Simulation summary

Within r2SCAN+U, Mn5O8 (C2/m) is found to have an elastic constant (C46) of -14.3 GPa. Within r²SCAN, Ba2PtZn3Sn4 (P-4m2) is found to have a nearest neighbours (Pt–Sn) of 2.73 Å, a nearest neighbours (Zn–Sn) of 2.73 Å and a nearest neighbours (Ba–Pt) of 3.58 Å. NiScGaO4 (Imma) was studied in r2SCAN+U, where its mean Bader basin volume (Ni) equals 8.7 Å³, its mean Bader basin volume (Sc) equals 8.0 Å³, its mean Bader basin volume (Ga) equals 8.9 Å³ and its mean Bader basin volume (O) equals 12.5 Å³. Within r²SCAN, Y3Mg3IrCuZn (P-6) is found to have a formation energy of -0.4 eV per atom. Within r²SCAN, TiMo2S4 (C2/m) is found to have a states at the Fermi level of 0.23 per eV per atom. Within r2SCAN shifted to the HSE06 gap, LiNbTe3O12 (P2) is found to have a refractive index at 589 nm (along a) of 1.95, a refractive index at 589 nm (along b) of 2.02 and a refractive index at 589 nm (along c) of 2.05. Within HSE06, Rb3CeY2S6 (C2/m) is found to have a theoretical band gap of 3.0 eV. Tl2CaO4 (Cmcm) was studied in r²SCAN, where its electron mass (along c) equals 0.16 m_e, its electron mass (along b) equals 0.25 m_e and its electron mass (along a) equals 0.26 m_e. C16H16N2O2S2 (C2/c) was studied in r2SCAN+rVV10, where its mean Bader basin volume (C) equals 10.2 Å³, its mean Bader basin volume (H) equals 6.3 Å³, its mean Bader basin volume (O) equals 17.6 Å³, its mean Bader basin volume (N) equals 10.9 Å³ and its mean Bader basin volume (S) equals 25.4 Å³. Within r²SCAN, Ce4N2S3 (C2/m) is found to have a volume of 24 Å³ per atom. HfFeIr (Imma) was studied in r²SCAN, where its mean Bader basin volume (Hf) equals 13.5 Å³, its mean Bader basin volume (Fe) equals 12.1 Å³ and its mean Bader basin volume (Ir) equals 21.2 Å³. Within r²SCAN, Sc4RhCu2Al (R-3m) is found to have a shear modulus of 44.0 GPa, a Young's modulus of 115 GPa, a Poisson ratio of 0.31, a density of 5.17 g/cm³, a hydrostatic bulk modulus of 101 GPa and a universal anisotropy index of 0.47.